HoAu4 (I4/m), (1 0 1) face, Au termination above Au and Ho by r²SCAN → E_vac − EF 4.73 eV
Cu3AsSeS3 (Cm), (1 1 0) face, half a plane of Cu termination above Se and, on the other side, half a plane of Cu termination above S and Cu by r²SCAN → average surface energy 0.40 J m-2, mean direction-averaged surface stress (tensile positive) -0.2 N/m
Fe2(C2O4)(HPO4)2·2H2O (P-1) by HSE06 → computed monolayer band gap 4.08 eV
AgGa0.75In0.25Te2 (I-42d), randomly mixed alloy by HSE06 → computed bandgap 1.16 eV
SnS (Cmc21), (150) surface, ending in Sn over S and Sn, from the bulk band edges by r²SCAN+rVV10 → CBM depth below vacuum 3.47 eV [experiment: SnS (Pnma): electron affinity 3.65 eV (single crystal, 300 K, XPS and IPES)]
DyRh3B2 (P6/mmm), (11-21) face, half a plane of Rh termination above DyRh2B2 by r²SCAN → change in distance of the outermost Rh atoms from the slab midplane on relaxation -0.34 Å
CaCuAs (P6_3/mmc), (10-12) face, CuAs termination above 2 Ca by r²SCAN → E_vac − EF 3.23 eV
SrHg2 (Imma), (001) surface, ending in 2 Hg over Sr by r²SCAN → mean tensile surface stress (τ11 + τ22)/2 0.2 N/m
MgNi2O4 (I4_1/a), (1 0 1) face, 2 O termination above Mg, from the bulk band edges by r²SCAN → CBM depth below vacuum 6.23 eV
CuAlTeS (I-42d), random alloy by HSE06 → computed bandgap 2.11 eV
LaSb5O12 (R-3m), Cl(O), site 18h at 0.13 0.87 0.72, in the growth that favours it most by r²SCAN with HSE06 band edges → formation energy in the +1 charge state with the Fermi level at the valence band maximum -0.71 eV, formation energy in the 0 charge state with the Fermi level at the valence band maximum 2.92 eV, formation energy in the -1 charge state with the Fermi level at the valence band maximum 6.19 eV
PbTe2 (Pa-3), (110) surface, ending in Te over Pb (out of Pb2Te2) and Te, from the bulk band edges by r²SCAN+rVV10 → CBM depth below vacuum 3.90 eV
NdMoO4Br (P-1), V(Br), site 2i at 0.24 0.03 0.48 by r²SCAN with HSE06 band edges (remark: further charges may be stable) → photoluminescence linewidth at 300 K for recombination of a valence-band hole with the defect in charge state 0 0.71 eV
AgCuIn2S4 (I-42m), N(S) by HSE06 (remark: further charges may be stable) → (0/-) charge transition level above the VBM 0.66 eV, (0/-) charge transition level below the CBM 0.42 eV
C3H4KN3OS3 (P-1), (1 0 1) face, NS3 termination above C3H3N, from the bulk band edges by r²SCAN+rVV10 → CBM depth below vacuum 3.48 eV
HfTiS6 (Pm) by HSE06 → computed monolayer band gap 1.47 eV